Compound  Case  Theory  Remark  Result
amorphous SiO2 with 4.1 OH per nm²  reaction O-H* + RuCpEt(CO)2 → O-RuEt(CO)2* + CpH (RuCpEt(CO)2 = dicarbonyl(cyclopentadienyl)(ethyl)ruthenium), 1.45 nm² cell, gas at 10 Pa  transition-state theory on r²SCAN+rVV10  this method missed its lab check on sticking probabilities; one patch of a glass that a learned potential made; the adsorbed and transition states count from slightly different forms of the surface; the reference surface relaxed to a lower form; the slab has a lower form; with estimated vibrations  log₁₀ of the Arrhenius prefactor for the surface reaction starting from the adsorbed state, in s⁻¹, at 250 °C 13.2; log10 of the first-order rate constant for reaction of the adsorbed species, in s⁻¹, at 250 °C -0.3
amorphous Al2O3 surface bearing 7.2 OH groups per nm²  reaction O-H* + RuO4 → O-RuO3(OH)*, 1.11 nm² slab cell, gas phase at 10 Pa  transition-state theory on r²SCAN+rVV10  this method missed its lab check on sticking probabilities; includes a surface proton's move; one patch of a glass that a learned potential made; other bonds change too; the slab has a lower form; with estimated vibrations  log₁₀ of the Arrhenius prefactor for the surface reaction starting from the adsorbed state, in s⁻¹, at 250 °C 12.0; log10 of the first-order rate constant for reaction of the adsorbed species, in s⁻¹, at 250 °C 0.2
pristine W(110)  reaction MoO2Cl2 → MoO2Cl* + Cl* at a full inhibitor layer of butanal (bound by butanal → C4H7O* + ½ H2; 4.0 per nm²), 1.48 nm² slab cell, gas phase at 10 Pa  transition-state theory on r²SCAN+rVV10  not checked against measurements; with estimated vibrations  log₁₀ of the Arrhenius prefactor for the surface reaction starting from the adsorbed state, in s⁻¹, at 400 °C 13.2; log10 of the first-order rate constant for reaction of the adsorbed species, in s⁻¹, at 400 °C 5.6
amorphous Si3N4 with 4.3 NH2 and 4.3 NH per nm²  reaction [C7H5O2]* + Ru(tmm)(CO)3 → [C7H5O2]Ru(tmm)(CO)2* + CO (Ru(tmm)(CO)3 = tricarbonyl(trimethylenemethane)ruthenium) at a full inhibitor layer of benzoic acid (bound by PhCOOH + NH2* → C7H5O2* + NH3; 4.3 per nm²), 1.16 nm² cell, gas at 10 Pa  transition-state theory on r²SCAN+rVV10  not checked against measurements; from a constrained structure, not a true saddle; its edge-sharing tetrahedra may be unusually reactive; one patch of a glass that a learned potential made; the slab has a lower form; with estimated vibrations  log₁₀ of the Arrhenius prefactor for the surface reaction starting from the adsorbed state, in s⁻¹, at 250 °C 13.5; log10 of the first-order rate constant for reaction of the adsorbed species, in s⁻¹, at 250 °C -39.1
pristine Mo(110)  reaction [C4H7O]* + Mo(PhEt)2 → [C4H7O]Mo(PhEt)* + PhEt (Mo(PhEt)2 = bis(ethylbenzene)molybdenum) at a full inhibitor layer of butanal (bound by butanal → C4H7O* + ½ H2; 5.9 per nm²), 1.54 nm² slab cell, gas phase at 10 Pa  transition-state theory on r²SCAN+rVV10  not checked against measurements; a higher saddle may lie on the way; from a constrained structure, not a true saddle; the true top may be higher; with estimated vibrations  log₁₀ of the Arrhenius prefactor for the surface reaction starting from the adsorbed state, in s⁻¹, at 250 °C 12.5; log10 of the first-order rate constant for reaction of the adsorbed species, in s⁻¹, at 250 °C -18.9
amorphous TiO2 surface bearing 4.1 OH groups per nm²  reaction O-[C6H11]* + HfCl4 → O-HfCl3* + [C6H11]Cl at a full inhibitor layer of 3-hexyne (bound by hexyne + H* → C6H11*; 2.7 per nm²), 1.46 nm² slab cell, gas phase at 10 Pa  transition-state theory on r²SCAN+rVV10  not checked against measurements; an unconfirmed saddle; one patch of a glass that a learned potential made; with estimated vibrations  log₁₀ of the Arrhenius prefactor for the surface reaction starting from the adsorbed state, in s⁻¹, at 250 °C 13.1; log10 of the first-order rate constant for reaction of the adsorbed species, in s⁻¹, at 250 °C -6.8
pristine Ru(0001)  reaction [C2H5O]* + Hf(MeCp)2Me(OMe) → Me* + [C2H5O]Hf(MeCp)2(OMe) (Hf(MeCp)2Me(OMe) = methoxo(methyl)bis(methylcyclopentadienyl)hafnium) at a full inhibitor layer of ethanol (bound by EtOH → C2H5O* + ½ H2; 5.7 per nm²), 1.57 nm² slab cell, gas phase at 10 Pa  transition-state theory on r²SCAN+rVV10  not checked against measurements; an unconfirmed saddle; with estimated vibrations  log₁₀ of the Arrhenius prefactor for the surface reaction starting from the adsorbed state, in s⁻¹, at 250 °C 10.5; log10 of the first-order rate constant for reaction of the adsorbed species, in s⁻¹, at 250 °C -5.9
amorphous Ta2O5 surface bearing 4.7 OH groups per nm²  reaction O-H* + Hf(NMe2)4 → O-Hf(NMe2)3* + HNMe2 (Hf(NMe2)4 = tetrakis(dimethylamido)hafnium) at a full inhibitor layer of butanethiol (bound by BuSH + OH* → C4H9S* + H2O; 3.1 per nm²), 1.27 nm² slab cell, gas phase at 10 Pa  transition-state theory on r²SCAN+rVV10  not checked against measurements; from a constrained structure, not a true saddle; one patch of a glass that a learned potential made; the slab has a lower form; with estimated vibrations  log₁₀ of the Arrhenius prefactor for the surface reaction starting from the adsorbed state, in s⁻¹, at 250 °C 13.1; log10 of the first-order rate constant for reaction of the adsorbed species, in s⁻¹, at 250 °C 4.9
clean (001) surface of C54-TiSi2  reaction SiMe3(NMe2) → SiMe3* + NMe2* (with further changes of bonds; SiMe3(NMe2) = (dimethylamino)trimethylsilane), 1.57 nm² slab cell, gas phase at 10 Pa  transition-state theory on r²SCAN+rVV10  this method missed its lab check on sticking probabilities; includes a rearrangement of the surface; the slab has a lower form  log₁₀ of the Arrhenius prefactor for the surface reaction starting from the adsorbed state, in s⁻¹, at 250 °C 11.9; log10 of the first-order rate constant for reaction of the adsorbed species, in s⁻¹, at 250 °C 1.5
amorphous HfO2 surface bearing 6.7 OH groups per nm²  reaction O-[C4H12NSi]* + HfCp(NMe2)3 → O-Hf(C5H5)(NMe2)2* + [C4H12NSi]NMe2 (HfCp(NMe2)3 = (cyclopentadienyl)tris(dimethylamido)hafnium) at a full inhibitor layer of bis(dimethylamino)dimethylsilane (bound by SiMe2(NMe2)2 + H* → SiC4H12N* + C2H7N; 1.7 per nm²), 1.19 nm² slab cell, gas phase at 10 Pa  transition-state theory on r²SCAN+rVV10  not checked against measurements; a higher saddle may lie on the way; an unconfirmed saddle; one patch of a glass that a learned potential made; other bonds change too; with estimated vibrations  log₁₀ of the Arrhenius prefactor for the surface reaction starting from the adsorbed state, in s⁻¹, at 250 °C 8.1; log10 of the first-order rate constant for reaction of the adsorbed species, in s⁻¹, at 250 °C -11.3
Cu native-oxide surrogate, Cu2O(100) with 5.6 bridging OH per square nanometer  reaction O-H* + RuCpEt(CO)2 → O-Ru(C5H5)(CO)2* + C2H6 (RuCpEt(CO)2 = dicarbonyl(cyclopentadienyl)(ethyl)ruthenium), 1.43 nm² slab cell, gas phase at 10 Pa  transition-state theory on r²SCAN+rVV10  this method missed its lab check on sticking probabilities; with estimated vibrations  log₁₀ of the Arrhenius prefactor for the surface reaction starting from the adsorbed state, in s⁻¹, at 250 °C 12.0; log10 of the first-order rate constant for reaction of the adsorbed species, in s⁻¹, at 250 °C -4.0
pristine TiN(100)  reaction [C4H9O3P]H* + MoCl5 → [C4H9O3P]MoCl4* + HCl at a full inhibitor layer of butylphosphonic acid (bound by BuPO3H2 → PC4H10O3* + ½ H2; 5.6 per nm²), 1.78 nm² slab cell, gas phase at 10 Pa  transition-state theory on r²SCAN+rVV10  not checked against measurements; from a constrained structure, not a true saddle; the adsorbed precursor is ionized, so this holds only at about one per cell; with estimated vibrations  log₁₀ of the Arrhenius prefactor for the surface reaction starting from the adsorbed state, in s⁻¹, at 400 °C 10.8; log10 of the first-order rate constant for reaction of the adsorbed species, in s⁻¹, at 400 °C -34.8
pristine Cu(111)  reaction [C5H9O2]* + HfCp(NMe2)3 → NMe2* + [C5H9O2]Hf(C5H5)(NMe2)2* (HfCp(NMe2)3 = (cyclopentadienyl)tris(dimethylamido)hafnium) at a full inhibitor layer of pivalic acid (bound by tBuCOOH → C5H9O2* + ½ H2; 3.4 per nm²), 1.48 nm² slab cell, gas phase at 10 Pa  transition-state theory on r²SCAN+rVV10  not checked against measurements; a higher saddle may lie on the way; a surface atom is drawn up, over an unknown barrier; an unconfirmed saddle; with estimated vibrations  log₁₀ of the Arrhenius prefactor for the surface reaction starting from the adsorbed state, in s⁻¹, at 250 °C 12.7; log10 of the first-order rate constant for reaction of the adsorbed species, in s⁻¹, at 250 °C -8.9
hydroxylated monoclinic ZrO2 (-111) surface with a bridging OH density of 4.5 nm⁻²  reaction [C6H6N]* + Ru(EtCp)2 → EtCp* + [C6H6N]Ru(EtCp)* (Ru(EtCp)2 = bis(ethylcyclopentadienyl)ruthenium) at a full inhibitor layer of aniline (bound by aniline + OH* → C6H6N* + H2O; 2.3 per nm²), 1.33 nm² slab cell, gas phase at 10 Pa  transition-state theory on r²SCAN+rVV10  not checked against measurements; from a constrained structure, not a true saddle; with estimated vibrations  log₁₀ of the Arrhenius prefactor for the surface reaction starting from the adsorbed state, in s⁻¹, at 250 °C 12.5; log10 of the first-order rate constant for reaction of the adsorbed species, in s⁻¹, at 250 °C -6.9
Si(100)-(2×1) with two H per dimer, one on each dimer atom  reaction Si-H* + RuCpEt(CO)2 → Si-Et* + RuH(C5H5)(CO)2 (RuCpEt(CO)2 = dicarbonyl(cyclopentadienyl)(ethyl)ruthenium), 1.18 nm² slab cell, gas phase at 10 Pa  transition-state theory on r²SCAN+rVV10  this method missed its lab check on sticking probabilities; a lower path may exist; with estimated vibrations  log₁₀ of the Arrhenius prefactor for the surface reaction starting from the adsorbed state, in s⁻¹, at 250 °C 12.8; log10 of the first-order rate constant for reaction of the adsorbed species, in s⁻¹, at 250 °C -6.9
amorphous WO3 with 4.1 × 10¹⁴ OH/cm² (model of W native oxide)  reaction SiMe2(NMe2)2 → SiMe2(NMe2)* + NMe2* (SiMe2(NMe2)2 = bis(dimethylamino)dimethylsilane), 1.46 nm² slab cell, gas phase at 10 Pa  transition-state theory on r²SCAN+rVV10  this method missed its lab check on sticking probabilities; one patch of a glass that a learned potential made; with estimated vibrations  log₁₀ of the Arrhenius prefactor for the surface reaction starting from the adsorbed state, in s⁻¹, at 250 °C 13.5; log10 of the first-order rate constant for reaction of the adsorbed species, in s⁻¹, at 250 °C 7.0
model native oxide of Mo: a-MoO3, 4.1 OH nm⁻²  reaction O-[C6H11]* + MoO2Cl2 → O-MoO2Cl* + [C6H11]Cl at a full inhibitor layer of 3-hexyne (bound by hexyne + H* → C6H11*; 2.7 per nm²), less one molecule per cell,, 1.46 nm² slab cell, gas phase at 10 Pa  transition-state theory on r²SCAN+rVV10  not checked against measurements; an unconfirmed saddle; one patch of a glass that a learned potential made; with estimated vibrations  log₁₀ of the Arrhenius prefactor for the surface reaction starting from the adsorbed state, in s⁻¹, at 400 °C 13.2; log10 of the first-order rate constant for reaction of the adsorbed species, in s⁻¹, at 400 °C -2.3
pristine Co(0001)  reaction Ru(tmm)(CO)3 → Ru(tmm)(CO)2* + CO* (Ru(tmm)(CO)3 = tricarbonyl(trimethylenemethane)ruthenium) at a full inhibitor layer of 3-hexyne (bound by hexyne → C6H9* + ½ H2; 3.4 per nm²), 1.47 nm² slab cell, gas phase at 10 Pa  transition-state theory on r²SCAN+rVV10  not checked against measurements; from a constrained structure, not a true saddle; the top may be a constrained point on the way into the layer; with estimated vibrations  log₁₀ of the Arrhenius prefactor for the surface reaction starting from the adsorbed state, in s⁻¹, at 250 °C 11.3; log10 of the first-order rate constant for reaction of the adsorbed species, in s⁻¹, at 250 °C -11.8